Crystal, Symmetry, Case, Theory, Result
C18H14O, "P-1, #2", -, r²SCAN+rVV10, electron effective mass at 8° from the normal to the ac plane 7.1 m0; electron effective mass along a direction 11° from [001] 10 m0; me* at 11° from the (100) plane normal 17 m0
MnIr2Ga4, R-3m, -, r2SCAN, logarithmic derivative of the magnetic moment with respect to volume 0.69; hydrostatic bulk modulus 164 GPa
C14H15N5O4, "P-1, #2", -, r²SCAN+rVV10, E_f -0.1 eV per atom
Sn2In2Ba, "I4/mmm, #139", 119Sn Mössbauer spectrum, r2SCAN, Sn IS vs. CaSnO3 or SnO2 2.44 mm/s; Sn Mössbauer ΔEQ 1.27 mm/s; principal EFG component Vzz at the Sn site -15.3 ×10²¹ V/m²; EFG asymmetry parameter η at the Sn site 0.00
SrCoF6, R-3, -, r²SCAN+U, mean Bader basin volume V_Bader of Sr 17.7 Å3; mean Bader basin volume V_Bader of Co 6.1 Å3; mean Bader basin volume V_Bader of F 14.3 Å3
Ca6Se5, "C2/m, #12", -, r²SCAN+rVV10, occupation n_4p per Se atom 5.4; occupied Se 4p band center relative to the valence band maximum -3.67 eV
NbAg3Se4, "P-43m, #215", -, r²SCAN+rVV10, pressure derivative of the band gap -3.9 meV/GPa; calculated dE_g/d ln V 0.10 eV; calculated hydrostatic deformation potential of the lowest direct gap (dE/d ln V) -0.13 eV; hydrostatic bulk modulus 24.5 GPa
AuHf3N, "Cmcm, #63", -, r2SCAN, total DOS at the Fermi energy calculated with SOC 0.53 per eV per atom
Pu2NpCs2S6, "C2/m, #12", -, HSE06, calculated band gap 1.9 eV
ULiK2Br6, "Fm-3m, #225", -, r²SCAN+U, net magnetic moment μ 0.3 μB/atom
RhPt3Ga, Cmcm, -, r2SCAN, total DOS at the Fermi energy calculated with SOC 0.77 per eV per atom
TiK2F6, "P-3m1, #164", -, r2SCAN, in-plane electron effective mass m*ab 26 m0
Pb3GeSe4, "R3m, #160", -, r²SCAN + spin-orbit coupling, valence-band spin splitting Δv 39 meV; linear spin-splitting coefficient for holes 0.30 eV Å; energy separation of the spin-split conduction bands 130 meV; spin-splitting parameter α of the conduction band 0.38 eV Å
Bi4Ni4Hf3, "I-42m, #121", -, r2SCAN, modulus of rigidity (G) 59.8 GPa; Young's modulus of elasticity 151 GPa; transverse contraction ratio 0.27; crystal density 11.5 g/cm³; hydrostatic bulk modulus 108 GPa; universal anisotropy 0.02
Al5Cu5La2, "Pmmm, #47", -, r2SCAN, occupation n_5d per La atom 2.4; barycentre of the filled part of the La 5d band referenced to the Fermi energy -2.32 eV; occupation n_4f per La atom 0.2; barycentre of the filled part of the La 4f band referenced to the Fermi energy -1.87 eV; occupation n_3d per Cu atom 9.7; barycentre of the filled part of the Cu 3d band referenced to the Fermi energy -3.41 eV
CuC3N3H4Br, "P-1, #2", -, r²SCAN+rVV10, Pugh's ductility index (B/G) 2.80; vl 3.72 km/s; transverse sound velocity 1.83 km/s; Debye velocity 2.05 km/s; characteristic Debye temperature Θ 269 K; theoretical minimum κL 0.79 W/m·K
Ca2Cu(Te2O4F2)(TeO3)2, P-1, -, r²SCAN+U, occupation n_3d per Cu atom 9.2; occupied Cu 3d band center relative to the valence band maximum -3.31 eV; occupation n_5s per Te atom 1.3; occupied Te 5s band center relative to the valence band maximum -7.99 eV; occupation n_5p per Te atom 1.9; occupied Te 5p band center relative to the valence band maximum -4.01 eV
Ga5Al4, I4/mmm, -, r2SCAN, occupation n_4s per Ga atom 1.2; barycentre of the filled part of the Ga 4s band referenced to the Fermi energy -5.47 eV; occupation n_4p per Ga atom 1.9; barycentre of the filled part of the Ga 4p band referenced to the Fermi energy -4.54 eV; occupation n_3p per Al atom 1.9; barycentre of the filled part of the Al 3p band referenced to the Fermi energy -4.80 eV
CoMn3, "I4/mmm, #139", -, r2SCAN, average Mn Bader charge 0.19 e; average Co Bader charge -0.56 e
NbAm2InO7, "Imma, #74", -, r2SCAN, absolute value of the nuclear quadrupole coupling constant of niobium 86.1 MHz; highest-frequency Nb NQR line 14.2 MHz
Y2PdS, Cmcm, -, r2SCAN, reflectance trough wavelength 470 nm; reflectance at the local minimum of the reflection spectrum 27 %
Ca2IrZn2, C2/m, -, r2SCAN, mean Bader basin volume V_Bader of Ca 15.3 Å3; mean Bader basin volume V_Bader of Ir 31.3 Å3; mean Bader basin volume V_Bader of Zn 25.0 Å3
BaPdO(AsO4), C2/c, -, r2SCAN, m*_DOS (electrons) 3.6 m0; 300 K effective density of conduction-band states NC 1.7e+20 cm⁻³; ΔE to next CB (same spin) 2.20 eV; mh 3.4 m0; density of states effective mass of holes 5.0 m0; VB effective density of states at 300 K 2.8e+20 cm⁻³
Ga2Zr6B, "P-62m, #189", -, r2SCAN, occupation n_2p per B atom 2.6; barycentre of the filled part of the B 2p band referenced to the Fermi energy -2.02 eV